formula, system, theory, remark, spring constant for stretching between sulfur and the closest silicon atom [eV/Å²], bond-stretching force constant between sulfur and each of its 2nd to 4th closest silicon atoms [eV/Å²]
diamond cubic Si, "S at a substitutional site, charge state q = 0", DFT (r2SCAN), "rough, as its electronic state depends on the k-points; sensitive to a small gap between the defect's levels", 2.2, 0.1